Simulation summary

cubic lead selenide (110) on ferroelectric orthorhombic zirconia(110)
functional: r²SCAN+rVV10 with HSE06 band edges
valence offset (film less substrate): 3.00 eV

ZnS0.4375Se0.5625/ZnSe on ZnSe(001)
functional: HSE06 + SOC
electron barrier from the first layer into the second: -0.063 eV
hole barrier from the first layer into the second: -0.162 eV
theoretical first layer's gap: 2.549 eV
theoretical second layer's gap: 2.323 eV

Hf3Al gate on amorphous alumina
functional: r2SCAN meta-GGA
remark: a learned potential made the glass; this method failed a lab check: effective work function on HfO₂
effective work function: 3.651 eV

YIn on SiGe(110)
functional: r²SCAN with HSE06 band edges
remark: this method failed its lab check
electron barrier: 0.67 eV
hole barrier: 0.36 eV

cubic zirconia(110) on α-ZnAl2S4(110)
functional: r²SCAN+rVV10 with HSE06 band edges
valence offset (film less substrate): -0.59 eV
conduction offset (film less substrate): 1.00 eV

monoclinic NdCuS2(001) on a hexagonal cadmium sulfide (11-20) substrate
functional: r²SCAN+rVV10
work of separation: 0.90 J/m²
shortest distance across: 2.51 Å
interface dipole: 0.11 eV

lanthanum(001)/boron arsenide (110) interface
functional: r²SCAN+rVV10
remark: this method failed its lab check
work of separation: 2.39 J/m²
work of adhesion (at most twice the metal's surface energy): 1.68 J/m²
contact angle: 0 degrees

monoclinic indium tantalate (010) on an orthorhombic AlInN2(010) [wurtzite (10-10)] substrate
functional: r²SCAN+rVV10
work of separation: 2.44 J/m²
shortest distance across: 2.12 Å
interface dipole: 0.10 eV

hexagonal zinc oxide (11-20) on a cubic copper tantalum sulfide (100) substrate
functional: r²SCAN+rVV10
work of separation: 0.80 J/m²
shortest distance across: 1.85 Å
interface dipole: -0.02 eV

film of cubic LaPd3(111) on cubic barium telluride (100)
functional: r²SCAN+rVV10 with HSE06 band edges
remark: this method failed a lab check: a barrier's change between two metals on one substrate
electron barrier: 0.57 eV
hole barrier: 1.47 eV

hexagonal titanium(10-10) on a rhombohedral Ba3W2O9(11-20) substrate
functional: r²SCAN+rVV10
shortest distance across: 1.92 Å
interface dipole: 2.74 eV

Cd3Pd gate on amorphous hafnium oxide
functional: r2SCAN meta-GGA
remark: a learned potential made the glass
work function of the parted electrode: 3.874 eV
unrelaxed work of separation: 0.747 J/m²